When WFe<sub>2</sub>B<sub>4</sub> (space group Immm) is calculated with PET-OMat-S (machine-learned potential), the volume is 8.3 Å^3/atom. We ran GGA-PBEsol on Li<sub>3</sub>Bi (space group P6<sub>3</sub>/mmc) (+2.4% strain along [11-20], no Poisson relaxation) (remark: doubtful) and found that its average high-frequency dielectric constant is 10.20. When ordered Mg<sub>0.5</sub>Zn<sub>0.5</sub>O (space group P-1) is calculated with GGA-PBE, the ΔE relative to the C2/m configuration is 0.789 meV/atom. We ran r²SCAN on BaSnHf<sub>2</sub>O<sub>6</sub> (space group P4/mmm) and found that its formation energy per atom is -3.09 eV/atom. When normal spinel MnGa<sub>2</sub>O<sub>4</sub> is calculated with GGA-PBEsol, the Voigt–Reuss–Hill shear modulus is 63.25 GPa, the VRH Young's modulus is 169.8 GPa, the largest atomic spin magnetic moment is 3.833 μB, the VRH Poisson's ratio is 0.343 and the longitudinal sound velocity v<sub>l</sub> (polycrystalline) is 6.786 km/s. As measured, it has an ordered moment of 3.6 μB (cubic, for Mn, 4.2 K). We ran GGA-PBEsol on ordered BaZr<sub>0.5</sub>Hf<sub>0.5</sub>O<sub>3</sub> (space group Fm-3m) and found that its volume is 14.4 Å^3/atom. When WCr<sub>2</sub>Si<sub>6</sub> (space group C222) (-1% biaxial strain parallel to (001)) is calculated with GGA-PBEsol, the unit-cell parameter a is 4.428 Å, the lattice parameter b is 7.622 Å, the unit-cell parameter c is 6.442 Å, the mass density is 6.970 g/cm³, the average nearest-neighbor distance ⟨d<sub>NN</sub>⟩ is 2.465 Å and the minimum first-shell coordination distance d<sub>min</sub> of W is 2.540 Å. When Nb5Ge3 (space group I4/mcm) (-1% biaxial strain in the (001) plane) is calculated with GGA-PBE, the DOS near E<sub>F</sub> (about ±0.4 eV) is 0.439 states/eV per atom, the strain energy is 3.769 meV/atom and the mean in-plane stress (negative in compression) is -3.554 GPa.